Task: estimate the RPBE on r²SCAN geometries result for vacancy-mediated Re diffusion in Al$_{3}$Ru$_{2}$ (space group I4/mmm) (substitutional on the Ru site, paired with V_Ru) (remark: the same calculation in r2SCAN missed its lab check).
Answer: E$_{a}$ for diffusion at constant c$_{v}$ 2.57 eV

Q: What does PBEsol on r²SCAN geometries give for vacancy-mediated Ni diffusion in niobium diboride (space group P6/mmm) (substitutional on the Nb site, paired with V_Nb) (remark: the same calculation in r2SCAN missed its lab check)?
A: The E$_{a}$ for diffusion at constant c$_{v}$ is 5.00 eV.

Q: What does optB86b-vdW on r²SCAN geometries give for Ga migration by the vacancy mechanism in TiAlN2 (space group I41/amd) (an ordered alloy, on N's site, paired with a vacancy of N) (remark: the same calculation in r2SCAN missed its lab check)?
A: The E$_{a}$ for diffusion at constant c$_{v}$ is 2.65 eV.

Q: What does optB86b-vdW on r²SCAN geometries give for vacancy-mediated Ca diffusion in nickel disilicide (space group Fm$\bar{3}$m) (substitutional on the Si site, paired with V_Si) (remark: the same calculation in r2SCAN missed its lab check)?
A: The E$_{a}$ for diffusion at constant c$_{v}$ is 0.70 eV.

Q: What does PBEsol on r²SCAN geometries give for vacancy-mediated Ni diffusion in tantalum diboride (space group P6/mmm) (substitutional on the Ta site, paired with V_Ta) (remark: the same calculation in r2SCAN missed its lab check)?
A: The E$_{a}$ for diffusion at constant c$_{v}$ is 5.10 eV.

Q: What does optB86b-vdW on r²SCAN geometries give for vacancy-mediated Zn diffusion in platinum dialuminide (space group Fm$\bar{3}$m) (substitutional on the Al site, paired with V_Al) (remark: the same calculation in r2SCAN missed its lab check)?
A: The E$_{a}$ for diffusion at constant c$_{v}$ is 0.89 eV.

Task: estimate the RPBE on r²SCAN geometries result for vacancy-mediated Sb diffusion in iridium oxide (space group P4$_{2}$/mnm) (substitutional on the Ir site, paired with V_Ir) (remark: the same calculation in r2SCAN missed its lab check; a structure wasn't relaxed in its final electronic state).
Answer: E$_{a}$ for diffusion at constant c$_{v}$ 3.97 eV

Task: estimate the PBEsol on r²SCAN geometries result for vacancy-mediated Ni diffusion in niobium nitride (space group P$\bar{6}$m2) (substitutional on the Nb site, paired with V_Nb) (remark: the same calculation in r2SCAN missed its lab check).
Answer: E$_{a}$ for diffusion at constant c$_{v}$ 2.30 eV

Task: estimate the DFT-r2SCAN result for vacancy-mediated Co diffusion in AlSc (space group Pm$\bar{3}$m) (substitutional on the Sc site, paired with V_Sc) (remark: this method missed its lab check; the whole cell distorts, so it may depend on the cell's size; may not be converged with the cell's size).
Answer: E$_{a}$ for diffusion at constant c$_{v}$ 1.32 eV

Q: What does PBEsol on r²SCAN geometries give for vacancy-mediated Au diffusion in titanium disilicide (space group Cmcm) (on the Si site, paired with a V_Si, axes a < c < b) (remark: the same calculation in r2SCAN missed its lab check)?
A: The E$_{a}$ for diffusion at constant c$_{v}$ is 1.17 eV.

Q: What does optB86b-vdW on r²SCAN geometries give for vacancy-mediated Mg diffusion in diniobium nitride (space group P$\bar{3}$1m) (substitutional on the Nb site, paired with V_Nb) (remark: the same calculation in r2SCAN missed its lab check)?
A: The E$_{a}$ for diffusion at constant c$_{v}$ is 3.13 eV.

Q: What does RPBE on r²SCAN geometries give for Be migration by the vacancy mechanism in Ti2AlN (space group P63/mmc) (on Al's site, paired with a vacancy of Al) (remark: the same calculation in r2SCAN missed its lab check)?
A: The E$_{a}$ for diffusion at constant c$_{v}$ is 0.76 eV.

Task: estimate the RPBE on r²SCAN geometries result for vacancy-mediated Pd diffusion in tantalum disilicide (space group P6$_{2}$22) (substitutional on the Si site, paired with V_Si) (remark: the same calculation in r2SCAN missed its lab check).
Answer: E$_{a}$ for diffusion at constant c$_{v}$ 0.74 eV

Q: What does RPBE on r²SCAN geometries give for vacancy-mediated K diffusion in tantalum hemicarbide (space group P$\bar{3}$m1) (substitutional on the Ta site, paired with V_Ta) (remark: the same calculation in r2SCAN missed its lab check)?
A: The E$_{a}$ for diffusion at constant c$_{v}$ is 1.94 eV.

Task: estimate the PBEsol on r²SCAN geometries result for Ni migration by the vacancy mechanism in MoC (space group P-6m2) (on Mo's site, paired with a vacancy of Mo) (remark: the same calculation in r2SCAN missed its lab check).
Answer: E$_{a}$ for diffusion at constant c$_{v}$ 2.56 eV

Task: estimate the optB86b-vdW on r²SCAN geometries result for vacancy-mediated Ti diffusion in zirconium carbide (space group Fm$\bar{3}$m) (substitutional on the Zr site, paired with V_Zr) (remark: the same calculation in r2SCAN missed its lab check; a lower path may be missing).
Answer: E$_{a}$ for diffusion at constant c$_{v}$ 4.56 eV

Q: What does DFT-r2SCAN give for Pt migration by the vacancy mechanism in NbAl3 (space group I4/mmm) (on Al's site, paired with a vacancy of Al) (remark: this method missed its lab check)?
A: The E$_{a}$ for diffusion at constant c$_{v}$ is 2.36 eV.

Q: What does DFT-r2SCAN give for vacancy-mediated Ga diffusion in dinickel silicide (space group Pnma) (substitutional on the Ni site, paired with a Ni vacancy, b < a < c setting) (remark: this method missed its lab check)?
A: The E$_{a}$ for diffusion at constant c$_{v}$ is 1.00 eV.

Task: estimate the optB86b-vdW on r²SCAN geometries result for Nb migration by the vacancy mechanism in RuAl (space group Pm-3m) (on Al's site, paired with a vacancy of Al) (remark: the same calculation in r2SCAN missed its lab check; the vacancy wasn't relaxed in its final electronic state).
Answer: E$_{a}$ for diffusion at constant c$_{v}$ 3.59 eV

Task: estimate the optB86b-vdW on r²SCAN geometries result for Ir migration by the vacancy mechanism in WSi2 (space group I4/mmm) (on W's site, paired with a vacancy of W) (remark: the same calculation in r2SCAN missed its lab check; may not be converged with the cell's size; an upper bound).
Answer: E$_{a}$ for diffusion at constant c$_{v}$ 5.99 eV

Q: What does DFT-r2SCAN give for vacancy-mediated Sn diffusion in Al$_{3}$Ni$_{2}$ (space group P$\bar{3}$m1) (substitutional on the Al site, paired with V_Al) (remark: this method missed its lab check; an upper bound)?
A: The E$_{a}$ for diffusion at constant c$_{v}$ is 0.68 eV.

Task: estimate the RPBE on r²SCAN geometries result for vacancy-mediated Ca diffusion in divanadium nitride (space group P$\bar{3}$1m) (on the V sublattice, in a pair with one V vacancy) (remark: the same calculation in r2SCAN missed its lab check).
Answer: E$_{a}$ for diffusion at constant c$_{v}$ 2.08 eV

Task: estimate the DFT-r2SCAN result for vacancy-mediated Bi diffusion in N$_{3}$Nb$_{4}$ (space group I4/mmm) (substitutional on the Nb site, paired with V_Nb) (remark: this method missed its lab check).
Answer: E$_{a}$ for diffusion at constant c$_{v}$ 3.17 eV

Q: What does PBEsol on r²SCAN geometries give for vacancy-mediated W diffusion in rhodium silicide (space group Pnma) (substitutional on the Rh site, paired with a Rh vacancy, b < a < c setting) (remark: the same calculation in r2SCAN missed its lab check; an upper bound)?
A: The E$_{a}$ for diffusion at constant c$_{v}$ is 2.53 eV.

Task: estimate the optB86b-vdW on r²SCAN geometries result for Ir migration by the vacancy mechanism in RhAl (space group Pm-3m) (starting from Ir on Al's site and a vacancy of Al, whose lowest pair has Ir moved to Rh's site) (remark: the same calculation in r2SCAN missed its lab check; an upper bound).
Answer: E$_{a}$ for diffusion at constant c$_{v}$ 1.88 eV

Task: estimate the DFT-r2SCAN result for vacancy-mediated Fe diffusion in AlCTa$_{2}$ (space group P6$_{3}$/mmc) (substitutional on the Al site, paired with V_Al) (remark: this method missed its lab check).
Answer: E$_{a}$ for diffusion at constant c$_{v}$ 0.95 eV

Task: estimate the RPBE on r²SCAN geometries result for Be migration by the vacancy mechanism in Ti2AlC (space group P63/mmc) (on Al's site, paired with a vacancy of Al) (remark: the same calculation in r2SCAN missed its lab check).
Answer: E$_{a}$ for diffusion at constant c$_{v}$ 0.78 eV

Q: What does RPBE on r²SCAN geometries give for vacancy-mediated Bi diffusion in tantalum nitride (space group P$\bar{6}$m2) (substitutional on the N site, paired with V_N) (remark: the same calculation in r2SCAN missed its lab check; a structure wasn't relaxed in its final electronic state)?
A: The E$_{a}$ for diffusion at constant c$_{v}$ is 3.61 eV.

Q: What does optB86b-vdW on r²SCAN geometries give for vacancy-mediated Sc diffusion in zirconium disilicide (space group Cmcm) (substitutional on the Zr site, bound to V_Zr, lattice parameters c < a < b) (remark: the same calculation in r2SCAN missed its lab check)?
A: The E$_{a}$ for diffusion at constant c$_{v}$ is 5.14 eV.

Q: What does PBEsol on r²SCAN geometries give for Na migration by the vacancy mechanism in Mo3Al (space group Pm-3n) (on Mo's site, paired with a vacancy of Mo) (remark: the same calculation in r2SCAN missed its lab check; an upper bound)?
A: The E$_{a}$ for diffusion at constant c$_{v}$ is 2.51 eV.

Q: What does DFT-r2SCAN give for vacancy-mediated Ag diffusion in purple plague (space group Fm$\bar{3}$m) (substitutional on the Al site, paired with V_Al) (remark: this method missed its lab check)?
A: The E$_{a}$ for diffusion at constant c$_{v}$ is 0.94 eV.

Task: estimate the RPBE on r²SCAN geometries result for vacancy-mediated Zr diffusion in scandium trialuminide (space group Pm$\bar{3}$m) (starting from Zr_Al + V_Al, lowest-energy pair with Zr moved to the Sc site) (remark: the same calculation in r2SCAN missed its lab check; an upper bound).
Answer: E$_{a}$ for diffusion at constant c$_{v}$ 0.94 eV